## TiO2 (anatase, 16 f.u.) with Ti partially replaced by 1 Ga and 1 V, lowest arrangement found, stress-free, space group P1, the ideal anatase cell's axes a ≤ b
PBEsol on r²SCAN+rVV10 geometries results
remark: not checked against measurements
mean Born effective charge Z*_aa of Ti: 6.47 e
mean Ti BEC along b: 6.36 e
average c-axis Born charge of titanium: 5.69 e
mean Born effective charge Z*_aa of V: 6.88 e
mean V BEC along b: 6.33 e
average c-axis Born charge of vanadium: 6.06 e

## rutile TiO2 with 2 In for Ti and 2 interstitial H in 8 formula units, lowest arrangement found, stress-free, space group Pm, the ideal rutile cell's axes a ≤ b
PBEsol on r²SCAN+rVV10 geometries results
remark: not checked against measurements
mean Born effective charge Z*_aa of Ti: 5.74 e
mean Ti BEC along b: 6.07 e
average c-axis Born charge of titanium: 6.51 e
mean Born effective charge Z*_aa of In: 3.62 e
mean In BEC along b: 3.87 e
average c-axis Born charge of indium: 3.85 e

## anatase TiO2/ZrO2 (100) superlattice, 3 and 1 cation planes in turn, stress-free, space group P21/m, the ideal anatase cell's axes
PBEsol on r²SCAN+rVV10 geometries results
remark: not checked against measurements
mean Born effective charge Z*_aa of Ti: 6.29 e
mean Ti BEC along b: 6.30 e
average c-axis Born charge of titanium: 5.50 e
mean Born effective charge Z*_aa of Zr: 6.02 e
mean Zr BEC along b: 5.50 e
average c-axis Born charge of zirconium: 5.45 e

## rutile TiO2 supercell (16 formula units) with 1 Y and 1 V substituting for Ti atoms, lowest arrangement found, stress-free, space group P1, the ideal rutile cell's axes a ≤ b
PBEsol on r²SCAN+rVV10 geometries results
remark: not checked against measurements; the rutile cell can't hold a distortion that may lower it
mean Born effective charge Z*_aa of Ti: 5.99 e
mean Ti BEC along b: 5.99 e
average c-axis Born charge of titanium: 7.38 e
mean Born effective charge Z*_aa of V: 6.28 e
mean V BEC along b: 6.19 e
average c-axis Born charge of vanadium: 6.16 e